Task: estimate the DFT (PBE) result for the (100) surface of TaMoN [No. 129] (t_film = 4.6 Å).
Answer: mean distance to the nearest neighbour 2.059 Å, distance between the film's outermost nuclei 3.086 Å and shortest distance between two atoms 1.996 Å

Task: estimate the rigid-ion Morse (force field) result for the (11-20) surface of Mg3ZnO4 [No. 156] (t_film = 4.9 Å).
Answer: surface energy 1.25 J/m²

Task: estimate the PBE+D4 result for the (001) surface of LiAg [No. 141] (t_film = 4.5 Å) (remark: doubtful).
Answer: density of states within about 0.2 eV of the Fermi level 0.352 states/eV per atom

Task: estimate the DFT (PBE) result for the (100) surface of ZrO2 [Pca21] (10.5 Å film) (remark: doubtful: the cells may differ in a second way, such as a distortion that only some of them made, so their differences needn't come from the stated change).
Answer: ionization energy 7.29 eV

Q: What does DFT (PBEsol) give for a neutral carbon-site vacancy (next to 3 Si and 1 Sn) in GeSi2C2Sn [No. 156] (24-site supercell)?
A: The mean outward shift of the defect site's first shell of neighbours is -0.127 Å and the largest shift of a host atom is 0.641 Å.

Q: What does DFT (LDA) give for a two-dimensional structure of WTeSe [No. 12] (2L)?
A: The ionization energy is 5.00 eV.

Q: What does r2SCAN+D4 give for the (010) surface of In2Ga2AlP5 [No. 8] (t_film = 6.0 Å) (remark: doubtful: it includes the strain energy of another functional's geometry)?
A: The surface energy is 0.99 J/m².

Q: What does DFT (PBE) give for MnCoSb4 [No. 10]?
A: The density of states within about 0.2 eV of the Fermi level is 0.416 states/eV per atom, the spin polarisation near the Fermi level is -39.40 % and the largest spin moment on one atom is 2.584 μB.

Task: estimate the PET-OMat-S (machine-learned potential) result for a neutral germanium-site vacancy in VGe3 [No. 223] (32-site supercell, μ_Ge at the Ge-rich limit).
Answer: formation energy -0.24 eV

Task: estimate the DFT (PBE) result for Li5Al4 [P-3m1].
Answer: volume 16.0 Å³ per atom

Q: What does MACE-MPA-0 (machine-learned potential) give for the (100) surface of HfZrO4 [No. 65] (t_film = 3.5 Å)?
A: The surface energy is 1.60 J/m².

Q: What does DFT (r2SCAN) give for a neutral lithium interstitial defect in zinc blende GeC (32-site supercell) (remark: doubtful)?
A: The net spin moment of the cell is 0.314 μB and the largest spin moment on one atom is 0.007 μB.